GaAsSSe3 [#1] by DFT-PBEsol → mean electron mass 0.52 m_e